r²SCAN shifted to the HSE06 gap run on La2Si2O7 (P1) finished: zero-frequency electronic refractive index = 1.80, electronic dielectric constant = 3.24, real part of the complex refractive index at 589 nm = 1.82, birefringence in the long-wavelength limit = 0.029, 589 nm birefringence = 0.030, Abbe number V_d = 57 [measured: La2Si2O7 (phase not stated): refractive index 1.762 (at 589 nm, greatest principal value)]
r²SCAN+rVV10 shifted to the HSE06 gap run on α-Bi4(P2Se6)3 finished: zero-frequency electronic refractive index = 3.07, electronic dielectric constant = 9.41, real part of the complex refractive index at 589 nm = 3.63, birefringence in the long-wavelength limit = 0.233, 589 nm birefringence = 0.378, direct absorption edge (α = 1 μm⁻¹) = 2.20 eV
r²SCAN shifted to the HSE06 gap run on Cm2Zr2O7 (Fd-3m) finished: zero-frequency electronic refractive index = 2.08, electronic dielectric constant = 4.33, real part of the complex refractive index at 589 nm = 2.12, Abbe number V_d = 38, direct absorption edge (α = 1 μm⁻¹) = 4.64 eV, computed absorption edge offset above E_g = 0.57 eV
r²SCAN+rVV10 shifted to the HSE06 gap run on ordered Cs0.5K0.5CdSb (P-3m1) finished: zero-frequency electronic refractive index = 3.22, electronic dielectric constant = 10.4, real part of the complex refractive index at 589 nm = 3.51, birefringence in the long-wavelength limit = 1.218, 589 nm birefringence = 0.954, direct absorption edge (α = 1 μm⁻¹) = 0.81 eV
r²SCAN shifted to the HSE06 gap run on Rb2KIrO6 (Fm-3m) finished: zero-frequency electronic refractive index = 2.42, electronic dielectric constant = 5.87, real part of the complex refractive index at 589 nm = 3.06, direct absorption edge (α = 1 μm⁻¹) = 1.76 eV, computed absorption edge offset above E_g = 0.31 eV, direct absorption edge (α = 10 μm⁻¹) = 2.37 eV
r²SCAN shifted to the HSE06 gap run on AgRhS2 (P63/mmc) finished: zero-frequency electronic refractive index = 3.22, electronic dielectric constant = 10.3, real part of the complex refractive index at 589 nm = 4.14, birefringence in the long-wavelength limit = 0.040, 589 nm birefringence = 0.791, direct absorption edge (α = 1 μm⁻¹) = 1.99 eV
r²SCAN shifted to the HSE06 gap run on La2OSeF2 (P63/m) finished: zero-frequency electronic refractive index = 2.11, electronic dielectric constant = 4.44, real part of the complex refractive index at 589 nm = 2.18, birefringence in the long-wavelength limit = 0.085, 589 nm birefringence = 0.105, Abbe number V_d = 20
r²SCAN+rVV10 shifted to the HSE06 gap run on BaLaBi2S6 (P21/c) finished: zero-frequency electronic refractive index = 2.97, electronic dielectric constant = 8.82, real part of the complex refractive index at 589 nm = 3.42, birefringence in the long-wavelength limit = 0.286, 589 nm birefringence = 0.529, direct absorption edge (α = 1 μm⁻¹) = 1.94 eV